{"compound": "Tl2Cr2VSe6 (thallium chromium vanadium selenide)", "space_group": "C2/m, no. 12", "method": "HSE06", "calculated energy gap [eV]": 0.00}